First-principles data

According to r2SCAN meta-GGA, ordered YHf0.5Zr0.5P2 (space group P2/m) has a principal component of the electric field gradient at the hafnium site of -3.37 ×10²¹ V/m², an electric field gradient asymmetry η at the hafnium nucleus of 0.05, a magnitude of e²qQ/h at the Hf site of 274 MHz, a highest nuclear quadrupole resonance frequency of hafnium of 58.8 MHz, a principal component of the electric field gradient at the zirconium site of -1.54 ×10²¹ V/m² and an electric field gradient asymmetry η at the zirconium nucleus of 0.07.
At the r2SCAN meta-GGA level, CsVO(SO4)2 (space group P21/c) shows a rigidity modulus of 13.5 GPa, a Young modulus of 34.3 GPa, a lateral contraction ratio ν of 0.27, a theoretical density of 3.18 g/cm3, an inverse volume compressibility of 23.8 GPa and a universal anisotropy factor AU of 1.0.
At the r2SCAN meta-GGA level, ZrRuRh2B (space group P4/mmm) shows a bulk modulus of 242 GPa.
According to r2SCAN meta-GGA, KNa2AlO3 (space group Pnma) has a Bader partial charge averaged over K sites of 0.80 e, a Bader partial charge averaged over Na sites of 0.86 e, a Bader partial charge averaged over Al sites of 2.54 e and a Bader partial charge averaged over O sites of -1.68 e.
At the r2SCAN meta-GGA level, HfCoBC (space group P4/nmm) shows an asymptotic Curie temperature of 13 K.
At the r2SCAN meta-GGA level, MoMnP (space group Pnma) shows a principal component of the electric field gradient at the molybdenum site of -5.24 ×10²¹ V/m², an electric field gradient asymmetry η at the molybdenum nucleus of 0.31, a magnitude of e²qQ/h at the Mo site of 2.79 MHz, a highest nuclear quadrupole resonance frequency of molybdenum of 0.820 MHz, a principal component of the electric field gradient at the manganese site of -2.30 ×10²¹ V/m² and an electric field gradient asymmetry η at the manganese nucleus of 0.50.
According to r²SCAN+rVV10, YScSe3 (space group C2) has a V/N of 25.9 Å³ per atom.
According to r²SCAN+rVV10, Ca4Ni3Bi8 (space group P-4m2) has a Re εr at 633 nm wavelength of -8.8 and an absorptive part ε2 of the complex permittivity for 633 nm light of 7.9.